First-principles data

Calculations on LaY3Sb2Se2 (space group Pm) (-1.5% biaxial strain in the (100) plane, other dimensions held) with PBEsol yield a D(E) averaged from about 0.2 eV below to about 0.2 eV above EF of 0.402 states/eV per atom, an energy relative to the unstrained structure of 6.127 meV/atom and a mean in-plane stress (negative in compression) of -2.518 GPa. With HISS, we obtain for ScCu2Si2 (space group I4/mmm) a D(E) averaged from about 0.2 eV below to about 0.2 eV above EF of 0.160 states/eV per atom. Calculations on Sn3Ge2C (space group I-4m2) with HSE06 yield a D(E) averaged from about 0.2 eV below to about 0.2 eV above EF of 0.048 states/eV per atom. With LDA (VWN), we obtain for ZrCoGe2 (space group P4/nmm) a D(E) averaged from about 0.2 eV below to about 0.2 eV above EF of 0.545 states/eV per atom. With HSE06, we obtain for ScZrAg4Ga2 (space group P-6m2) a D(E) averaged from about 0.2 eV below to about 0.2 eV above EF of 0.236 states/eV per atom. With HSE06, we obtain for HfTiCN (space group I41md) (on the lattice of HfZrCN) a D(E) averaged from about 0.2 eV below to about 0.2 eV above EF of 0.253 states/eV per atom. With vdW-DF3-opt1, we obtain for Hf2CGe (space group R3m) a D(E) averaged from about 0.2 eV below to about 0.2 eV above EF of 0.414 states/eV per atom and an average Fermi velocity of 5.675 10⁵ m/s. With vdW-DF2, we obtain for ScCuAg2 (space group P4mm) a D(E) averaged from about 0.2 eV below to about 0.2 eV above EF of 0.537 states/eV per atom and an average Fermi velocity of 4.561 10⁵ m/s. With r2SCAN, we obtain for Ti2SiSn (space group I-4m2) a D(E) averaged from about 0.2 eV below to about 0.2 eV above EF of 0.768 states/eV per atom, an average Fermi velocity of 3.178 10⁵ m/s, a directionally averaged bare plasma frequency of 4.024 eV, a free-carrier plasma energy in the ab plane of 3.817 eV, a c-axis Drude plasma frequency of 4.411 eV and a ρ0λ averaged over transport directions of 12.86 10⁻¹⁶ Ω m². With SCAN, we obtain for HfNiBi (space group F-43m) (+3% biaxial strain in the (110) plane, other dimensions held) a D(E) averaged from about 0.2 eV below to about 0.2 eV above EF of 0.624 states/eV per atom and an average Fermi velocity of 4.602 10⁵ m/s. Calculations on Rh5Sn (space group Cmmm) with r2SCAN yield a D(E) averaged from about 0.2 eV below to about 0.2 eV above EF of 1.159 states/eV per atom. Calculations on ordered W0.5Mo0.5Si0.5Ge1.5 (space group Cm) (+1% uniaxial strain along [100]) with SCAN yield a D(E) averaged from about 0.2 eV below to about 0.2 eV above EF of 0.148 states/eV per atom. Calculations on ordered Co2Hf0.5Zr0.5Si2 (space group Cmmm) with r2SCAN yield a D(E) averaged from about 0.2 eV below to about 0.2 eV above EF of 0.442 states/eV per atom. With rev-vdW-DF2, we obtain for TaWPd2 (space group P4mm) a D(E) averaged from about 0.2 eV below to about 0.2 eV above EF of 1.120 states/eV per atom and an average Fermi velocity of 2.649 10⁵ m/s. Calculations on ordered PbGe0.25Sn0.75 (space group P-43m) with r2SCAN+rVV10 yield a D(E) averaged from about 0.2 eV below to about 0.2 eV above EF of 0.142 states/eV per atom. With LDA, we obtain for AlZr2Ti (space group P4/mmm) (on the lattice of MgZr2Ti) a D(E) averaged from about 0.2 eV below to about 0.2 eV above EF of 1.190 states/eV per atom and an average Fermi velocity of 2.567 10⁵ m/s. With r2SCAN, we obtain for InGaNAs (space group Pm) a D(E) averaged from about 0.2 eV below to about 0.2 eV above EF of 0.143 states/eV per atom. Calculations on Pb2Ge3C (space group Cm) with HSE12s yield a D(E) averaged from about 0.2 eV below to about 0.2 eV above EF of 0.080 states/eV per atom. Calculations on Rh4NiAu (space group P4/mmm) with AM05+SOC yield a D(E) averaged from about 0.2 eV below to about 0.2 eV above EF of 1.690 states/eV per atom. Calculations on titanium monoaluminide (space group P63/mmc) with MS2 yield a D(E) averaged from about 0.2 eV below to about 0.2 eV above EF of 1.040 states/eV per atom and an average Fermi velocity of 3.184 10⁵ m/s. Calculations on tetragonal perovskite monostrontium ruthenate (space group I4/mcm) with r2SCAN+SOC yield a D(E) averaged from about 0.2 eV below to about 0.2 eV above EF of 0.254 states/eV per atom, a largest on-site spin moment of 1.423 μB and a largest orbital moment magnitude on any atom of 0.031 μB. Experiment gives SrRuO3 (perovskite, Pnma) an ordered moment of 1.4 μB (for Ru, neutron diffraction). Calculations on AlHfIr2 (space group Fm-3m) with AM05 yield a D(E) averaged from about 0.2 eV below to about 0.2 eV above EF of 0.889 states/eV per atom and an average Fermi velocity of 3.096 10⁵ m/s. Calculations on RhAgCu4 (space group F-43m) with r2SCAN yield a D(E) averaged from about 0.2 eV below to about 0.2 eV above EF of 0.412 states/eV per atom, a directionally averaged bare plasma frequency of 5.049 eV and a ρ0λ averaged over transport directions of 11.30 10⁻¹⁶ Ω m². With r2SCAN-L, we obtain for AuGeAs2 (space group C2/m) (at 5 GPa) a D(E) averaged from about 0.2 eV below to about 0.2 eV above EF of 0.341 states/eV per atom and an average Fermi velocity of 9.109 10⁵ m/s. Calculations on Ti3WRu2 (space group P4/mmm) with HSE06 yield a D(E) averaged from about 0.2 eV below to about 0.2 eV above EF of 0.460 states/eV per atom. Calculations on RuPt (space group Pm-3m) with WC yield a D(E) averaged from about 0.2 eV below to about 0.2 eV above EF of 1.412 states/eV per atom and an average Fermi velocity of 4.027 10⁵ m/s. Calculations on NbPt (space group P4/nmm) with r2SCAN yield a D(E) averaged from about 0.2 eV below to about 0.2 eV above EF of 0.607 states/eV per atom, an average Fermi velocity of 5.015 10⁵ m/s, a directionally averaged bare plasma frequency of 5.657 eV, a free-carrier plasma energy in the ab plane of 6.091 eV, a c-axis Drude plasma frequency of 4.671 eV and a ρ0λ averaged over transport directions of 9.335 10⁻¹⁶ Ω m². With vdW-DF3-opt2, we obtain for Zr3STe5 (space group P3m1) a D(E) averaged from about 0.2 eV below to about 0.2 eV above EF of 0.296 states/eV per atom. Calculations on Hf2Sn (space group Cmmm) with LDA yield a D(E) averaged from about 0.2 eV below to about 0.2 eV above EF of 0.694 states/eV per atom. Calculations on AlPbP (space group P3m1) with LDA yield a D(E) averaged from about 0.2 eV below to about 0.2 eV above EF of 0.445 states/eV per atom. Calculations on GeSi3 (space group Cc) (+1.5% uniaxial strain along [100]) with GFN1-xTB (tight binding) yield a D(E) averaged from about 0.2 eV below to about 0.2 eV above EF of 0.110 states/eV per atom, an energy relative to the unstrained structure of 1.508 meV/atom and a uniaxial normal stress (compression negative) of 1.452 GPa. With AM05, we obtain for AgYZn4 (space group P6/mmm) a D(E) averaged from about 0.2 eV below to about 0.2 eV above EF of 0.438 states/eV per atom.